r2SCAN predicts that hexagonal Co₃U₂Ge (P6₃/mmc, #194) has an interband ε2 (0.5 eV) of 56, an interband ε2 (0.75 eV) of 45, an interband ε2 (1 eV) of 47, an interband ε2 (1.25 eV) of 46, an interband ε2 (1.5 eV) of 42 and an interband ε2 (2 eV) of 36.
r2SCAN+rVV10 predicts that CaNbRh (P4/nmm) has an interband ε2 (0.5 eV) of 52, an interband ε2 (0.75 eV) of 60, an interband ε2 (1 eV) of 29, an interband ε2 (1.25 eV) of 28, an interband ε2 (1.5 eV) of 26 and an interband ε2 (2 eV) of 28.
r2SCAN gives rhombohedral AlMn₂C (R3m, #160) an interband ε2 (3 eV) of 15 and an interband ε2 (5 eV) of 14.
r2SCAN predicts that tetragonal Ru₂MgSi₂ (I4/mmm, #139) has an interband ε2 (0.5 eV) of 9.5, an interband ε2 (0.75 eV) of 11, an interband ε2 (1 eV) of 15, an interband ε2 (1.25 eV) of 27, an interband ε2 (1.5 eV) of 34 and an interband ε2 (2 eV) of 21.
r2SCAN gives trigonal Hf₆C₂N₃ (P3̄1m, #162) an interband ε2 (0.5 eV) of 13, an interband ε2 (0.75 eV) of 7.6, an interband ε2 (1 eV) of 16, an interband ε2 (1.25 eV) of 19, an interband ε2 (1.5 eV) of 21 and an interband ε2 (2 eV) of 15.
r2SCAN gives orthorhombic AuCu (Pmma, #51) an interband ε2 (0.5 eV) of 62, an interband ε2 (0.75 eV) of 26, an interband ε2 (1 eV) of 11, an interband ε2 (1.25 eV) of 5.1, an interband ε2 (1.5 eV) of 3.3 and an interband ε2 (2 eV) of 8.1.
r2SCAN predicts that CoNi3 (I4/mmm) has an interband ε2 (3 eV) of 13 and an interband ε2 (5 eV) of 3.8.
r2SCAN gives cubic IrCoNbMg (F4̄3m, #216) an interband ε2 (3 eV) of 28 and an interband ε2 (5 eV) of 11.
r2SCAN gives monoclinic RhNb₈Ta₂ (C2/m, #12) an interband ε2 (0.5 eV) of 138, an interband ε2 (0.75 eV) of 69, an interband ε2 (1 eV) of 54, an interband ε2 (1.25 eV) of 41, an interband ε2 (1.5 eV) of 35 and an interband ε2 (2 eV) of 23.
r2SCAN+rVV10 gives monoclinic Ba₅P₅I₃ (C2/m, #12) an interband ε2 (0.5 eV) of 0.09, an interband ε2 (0.75 eV) of 0.01, an interband ε2 (1 eV) of 0.17, an interband ε2 (1.25 eV) of 1.9, an interband ε2 (1.5 eV) of 1.3 and an interband ε2 (2 eV) of 1.7.
r2SCAN predicts that monoclinic InY₆P₂S₃ (C2/m, #12) has an interband ε2 (0.5 eV) of 29, an interband ε2 (0.75 eV) of 18, an interband ε2 (1 eV) of 16, an interband ε2 (1.25 eV) of 14, an interband ε2 (1.5 eV) of 11 and an interband ε2 (2 eV) of 7.0.
r2SCAN predicts that rhombohedral BiSnAu₂ (R3̄m, #166) has an interband ε2 (0.5 eV) of 136, an interband ε2 (0.75 eV) of 48, an interband ε2 (1 eV) of 33, an interband ε2 (1.25 eV) of 28, an interband ε2 (1.5 eV) of 27 and an interband ε2 (2 eV) of 21.